Simulation summary

Cs₂GeBr₆ (space group Fm-3m), (110) surface plane, t_film = 3.8 Å by HSE06 → theoretical direct gap Eg,dir 2.742 eV
ordered Sc₀.₄In₀.₄Ga₀.₂N (space group C2/m), (110) surface plane, t_film = 12.1 Å by HISS → theoretical direct gap Eg,dir 2.045 eV